{"formula": "fluorinated monoclinic HfO2(-111), with 18.3 F per nm²", "case": "surface Hf atom (bonded to 4 F and 4 O; 2.2 Å below the adsorbate-free surface's top heavy atom) beside intact adsorbed BuSH, coverage 0.76 per nm²", "xc": "r2SCAN on r2SCAN+rVV10 geometries", "remark": "the surface is metastable, as it has a lower form; a bond of the surface opens", "Bader effective charge of hafnium in the ground state [e]": 2.73, "net Bader charge of the core-ionized hafnium atom, core-hole charge included [e]": 2.92}